With MACE-MPA-0 (machine-learned potential), we obtain for ordered Ba0.5Ca0.5CdO2 [P4/mmm] a ΔH_f of -1.83 eV per atom.

Calculations on GaInPSb [R3m] with MACE-MPA-0 (machine-learned potential) yield a ΔH_f of -0.21 eV per atom.

With GGA-PBEsol, we obtain for HfNb2N3 [C2/m] a ΔH_f of -1.49 eV per atom.

Calculations on Rb5AgSe3 [P-62m] with r²SCAN (remark: doubtful: it includes the strain energy of another functional's geometry) yield a ΔH_f of -1.00 eV per atom.

With r²SCAN, we obtain for RuMn3S8 [R-3] (remark: doubtful: it includes the strain energy of another functional's geometry) a ΔH_f of -0.55 eV per atom.

In the lab, SiC (cubic, beta, F-43m) shows a formation enthalpy of -65.3 kJ/mol (298.15 K). Calculations on rock-salt SiC [Fm-3m] with r²SCAN yield a ΔH_f of 0.47 eV per atom.

Calculations on CaMgHf2P4 [P4/mmm] with MACE-MPA-0 (machine-learned potential) yield a ΔH_f of -0.95 eV per atom.

With GGA-PBE, we obtain for SrCuPt [Imma] a ΔH_f of -0.49 eV per atom.

Calculations on RuIrCo [P3m1] with r²SCAN (remark: doubtful: it includes the strain energy of another functional's geometry) yield a ΔH_f of 0.11 eV per atom.

With PBE+D3(BJ), we obtain for MoVS2Te2 [P3m1] a ΔH_f of -0.61 eV per atom.

Calculations on ordered Zn0.5Hg0.5S [P-4m2] with r²SCAN+D4 yield a ΔH_f of -0.61 eV per atom.

Calculations on ordered Ga0.8Al0.2N [I-4m2] with MACE-MPA-0+D3(BJ) (machine-learned potential) yield a ΔH_f of -0.81 eV per atom.

Calculations on ordered In0.5Al0.5P0.5Sb0.5 [R3m] with PET-OMat-S (machine-learned potential) yield a ΔH_f of -0.15 eV per atom.

Calculations on TaInSe2 [P-6m2] with GGA-PBE yield a ΔH_f of -0.64 eV per atom.

Calculations on MgFeGeO4 [Pnma] with PBE+U yield a ΔH_f of -2.28 eV per atom.

Calculations on ZrTiC2 [P4/mmm] with SevenNet-l3i5 (machine-learned potential) yield a ΔH_f of -0.78 eV per atom.

With MACE-MPA-0 (machine-learned potential), we obtain for In2Al4Sb3As3 [Cm] a ΔH_f of -0.24 eV per atom.

With GGA-PBEsol, we obtain for Pt3Au [Pm-3m] (remark: doubtful: it includes the strain energy of another functional's geometry) a ΔH_f of 0.08 eV per atom.

Calculations on HfNb3Si4 [Pmmm] with GGA-PBE (remark: doubtful: it includes the strain energy of another functional's geometry) yield a ΔH_f of -0.36 eV per atom.

With SevenNet-l3i5 (machine-learned potential), we obtain for CuAl5Se8 [F-43m] a ΔH_f of -0.77 eV per atom.

With PET-OMat-S (machine-learned potential), we obtain for Au5Sb [R32] a ΔH_f of 0.01 eV per atom.

Calculations on CoCu2Al [Cmmm] with vdW-DF-cx (remark: doubtful: it includes the strain energy of another functional's geometry) yield a ΔH_f of -0.03 eV per atom.

With MACE-MPA-0 (machine-learned potential), we obtain for LuAl3O6 [R3] a ΔH_f of -3.26 eV per atom.

Calculations on Sc2Cr5C4 [Pbam] with GGA-PBE yield a ΔH_f of -0.02 eV per atom.